DFT results

DD-PBE0 on HSE06 geometries predicts that Ag_Si in diamond cubic Si [Fd3̄m] (charge -2, spin 1/2, about C1 symmetry, nucleus: Si with 4 Si at 2.34 to 2.37 Å, 5.92 Å from the atom with the most spin) has a net unpaired spin inside the atomic Voronoi polyhedron of 0.023 electrons.